Within RPBE at r²SCAN's lattice, arsenic at a substitutional site next to a carbon interstitial in Si (charge +1, C1 symmetry, local vibrational mode: the highest of 2) is found to have a harmonic wavenumber (64-site cell, one k-point) of 977 cm-1.

Within r²SCAN+rVV10, the band of the symmetric C-H stretch of CH3 bonded to Si (the higher in wavenumber of 2 such; one mode per cell) at the reacting site after the step O-H* + SiMe2(NMe2)2 → O-SiMe2(NMe2)* + HNMe2 on hydroxylated m-HfO2(-111) with 2.3 terminal and 2.3 bridging OH groups per nm² (computational cell 1.3 nm² in area) (remark: such values missed their lab check in r2SCAN+rVV10; the product may have lower forms) is found to have a harmonic wavenumber of 3011 cm-1, an anharmonic wavenumber (Morse estimate) of 2884 cm-1 and a harmonic wavenumber with D in place of H of 2164 cm-1.

Within r²SCAN+rVV10, the band of the bend of OH bonded to two Al (the 2nd highest in wavenumber of 3 such; 2 modes per cell) at the reacting site before the step O-H* + O-HfCl3* → (O)2HfCl2* + HCl (earlier: HfCl4 binds at O-H and loses Cl as HCl) on hydroxylated α-Al2O3(0001), with 15.3 bridging OH per nm² (1.4 nm² cell) (remark: such values missed their lab check in r2SCAN+rVV10) is found to have a harmonic wavenumber (intensity-weighted mean) of 855 cm-1.

The band of the bend of OH bonded to Si (mixed with the bend of CH bonded to two C and Hf; the higher in wavenumber of 2 such; one mode per cell) at the reacting site after the step O-H* + Hf(MeCp)2Me(OMe) → O-Hf(MeCp)2(OMe)* + CH4 on α-cristobalite SiO2(101) with 4.9 single silanols per nm² (1.6 nm² cell) was studied in PBEsol (remark: such values missed their lab check in r2SCAN+rVV10; the product may have lower forms), where its harmonic wavenumber equals 1053 cm-1.

Within PBEsol at r²SCAN's lattice, a boron substitutional on silicon next to a phosphorus substitutional on silicon in beta-Si3N4 (P6_3/m) (charge 0, C1 symmetry, local vibrational mode: the 3rd highest of 6, mostly of atoms other than the defect's P and B, in a phonon gap) (remark: its lab check passed, but had no case like this) is found to have a harmonic wavenumber of 806 cm-1.

Interstitial C in 4H-SiC (P63mc) (4H polytype, charge 0, Cs symmetry, local vibrational mode: the highest of 4, mainly a stretch of C-C) was studied in PBEsol at r²SCAN's lattice (remark: the ground state's spin is unsure), where its harmonic wavenumber equals 1467 cm-1.

The band of the symmetric C-H stretch of CH3 bonded to C (3 modes per cell) at the reacting site after the step N-H* + Hf(NEtMe)4 → N-Hf(NEtMe)3* + HNEtMe on AlN(10-10), with one NH2 on each top Al and one H on each top N (0.9 nm² cell) was studied in r²SCAN+rVV10 (remark: noisy force constants; the product may have lower forms), where its harmonic wavenumber (intensity-weighted mean) equals 3012 cm-1, its anharmonic wavenumber (Morse estimate) equals 2884 cm-1 and its harmonic wavenumber with D in place of H equals 2164 cm-1.

Within PBEsol at r²SCAN's lattice, a hydrogen interstitial in HfZrO4 (Pc) (polar orthorhombic phase, Hf and Zr in alternate (001) planes, charge +1, C1 symmetry, local vibrational mode: the 2nd highest of 3, a bend or wag of H across its bond to O) is found to have a harmonic wavenumber of 927 cm-1.

Within PBEsol at r²SCAN's lattice, a calcium substitutional on gallium next to a hydrogen interstitial in GaN (charge 0, Cs symmetry, local vibrational mode: the highest of 4, mainly a stretch of N-H) is found to have a harmonic wavenumber of 3253 cm-1.

Within HSE06 at r²SCAN's lattice, a sulfur substitutional on oxygen next to a hydrogen interstitial in β-Ga2O3 (C2/m) (charge +1, at a 3-fold site of O, C1 symmetry, local vibrational mode: the 2nd highest of 2, a bend or wag of H across its bond to O) (remark: the structure may be metastable in r2SCAN) is found to have a harmonic wavenumber of 1009 cm-1.